DFT results

When Ba1 Pd1 Pt1 Sr1 (Amm2, #38) is calculated with r²SCAN, the L* is 71, the CIELAB a* is -2, the CIELAB b* is -2 and the chroma C* is 3.

We ran r²SCAN on Ru3 Sc1 Zr2 (P4/mmm, #123) and found that its L* is 75, its CIELAB a* is 5, its CIELAB b* is 2 and its chroma C* is 5.

We ran r²SCAN on Cu1 Mg8 Zn2 (C2/m, #12) and found that its L* is 93, its CIELAB a* is 0.00, its CIELAB b* is -1 and its chroma C* is 1.

We ran r²SCAN on Ga1 La1 Si1 (P3m1, #156) and found that its L* is 75, its CIELAB a* is 3, its CIELAB b* is 7 and its chroma C* is 8.

We ran r²SCAN on Ga1 Pd4 Sc5 (P4/mmm, #123) and found that its L* is 72, its CIELAB a* is 5, its CIELAB b* is 17 and its chroma C* is 17.

When Ca2Au4Zn3Sn (P-4m2) is calculated with r²SCAN, the L* is 89, the CIELAB a* is -2, the CIELAB b* is 2 and the chroma C* is 3.

We ran r²SCAN on Au1 Cu15 Pt4 (P4/mmm, #123) and found that its L* is 84, its CIELAB a* is 2, its CIELAB b* is 5 and its chroma C* is 5.

We ran r²SCAN on ScIr2PdB (P4/mmm) and found that its L* is 79, its CIELAB a* is -1, its CIELAB b* is 6 and its chroma C* is 6.

When La3Pd7Ge4 (C2/m) is calculated with r²SCAN, the L* is 76, the CIELAB a* is -2, the CIELAB b* is 2 and the chroma C* is 3.

When B2 Ir2 Tb1 (Fddd, #70) is calculated with r²SCAN, the L* is 67, the CIELAB a* is 0.00, the CIELAB b* is -5 and the chroma C* is 5.

We ran r²SCAN on Ag4 Ga5 Mg2 (Immm, #71) and found that its L* is 90, its CIELAB a* is -1, its CIELAB b* is 0.00 and its chroma C* is 1.

When Al2 Mo1 Zn1 (I4/mmm, #139) is calculated with r²SCAN, the L* is 77, the CIELAB a* is -2, the CIELAB b* is -4 and the chroma C* is 4.

We ran r²SCAN on Au3 La2 Sn6 (I4mm, #107) and found that its L* is 82, its CIELAB a* is -1, its CIELAB b* is 1 and its chroma C* is 1.

When Ba1 In1 Pd3 (Imma, #74) is calculated with r²SCAN, the L* is 79, the CIELAB a* is -1, the CIELAB b* is -1 and the chroma C* is 1.

We ran r²SCAN on Ca4 In5 La1 (P4/mmm, #123) and found that its L* is 82, its CIELAB a* is 2, its CIELAB b* is 2 and its chroma C* is 3.

We ran r²SCAN on Ge1 Pt1 Sc1 (P-62m, #189) and found that its L* is 75, its CIELAB a* is 0.00, its CIELAB b* is -4 and its chroma C* is 4.

We ran r²SCAN on B2 Li2 Rh3 (Pbam, #55) and found that its L* is 75, its CIELAB a* is -2, its CIELAB b* is 7 and its chroma C* is 7.

When Ag1 Ti2 V1 (P4/mmm, #123) is calculated with r²SCAN, the L* is 79, the CIELAB a* is -1, the CIELAB b* is 2 and the chroma C* is 2.

When Ga1 Pt1 Rh1 Zr1 (I-4m2, #119) is calculated with r²SCAN, the L* is 80, the CIELAB a* is -3, the CIELAB b* is 4 and the chroma C* is 5.

When Nb1 Si1 Ta1 (Fmmm, #69) is calculated with r²SCAN, the L* is 78, the CIELAB a* is 0.00, the CIELAB b* is 0.00 and the chroma C* is 0.00.

When Ag1 Ga12 Sc3 (P4/mmm, #123) is calculated with r²SCAN, the L* is 89, the CIELAB a* is -1, the CIELAB b* is 1 and the chroma C* is 1.

When Ga1 Sn1 Ti6 (Pm-3, #200) is calculated with r²SCAN, the L* is 80, the CIELAB a* is -2, the CIELAB b* is 3 and the chroma C* is 4.

When shandite Co3Sn2S2 is calculated with r²SCAN, the L* is 71, the CIELAB a* is 1, the CIELAB b* is 0.00 and the chroma C* is 1.

When Co2 Ga1 W1 (P4/mmm, #123) is calculated with r²SCAN, the L* is 76, the CIELAB a* is 2, the CIELAB b* is 0.00 and the chroma C* is 2.